1. Ni2GeSi (Pmn21, #31), +3% uniaxial deformation along [100]: DFT (LDA) average volume per atom 12.1 Å^3/atom
2. NaBiHf2O6 (P4mm, #99): DFT-PBE average volume per atom 14.3 Å^3/atom